Computed values

- gallium(II) selenide (GaSe), isolated sheet: GLLB-SC m<sub>h</sub>* (harmonic average over directions) 2.810 m_e
- Al<sub>2</sub>GaIn<sub>3</sub>N<sub>6</sub> (P3m1): MACE-MPA-0+D3(BJ) (machine-learned potential) bulk modulus 142 GPa
- CNNb<sub>2</sub> (Cmmm), P4/mmm order: DFT (PBEsol) volume 10.7 Å³/atom
- ZnGeO3 (R3c), on the lattice of ZnSnO3: DFT (PBEsol) (remark: doubtful) m<sub>h</sub>* (harmonic average over directions) 2.251 m_e